{"formula": "Ba2LaAu", "sg": "P4mm", "case": "(110) surface, 11.1 Å film", "xc": "HSEsol+SOC", "vacuum work function [eV]": 2.39}
{"formula": "monoclinic Cs2BeO2 (cesium beryllium oxide)", "sg": "C2/m", "xc": "HSE", "smallest interatomic separation [Å]": 1.503}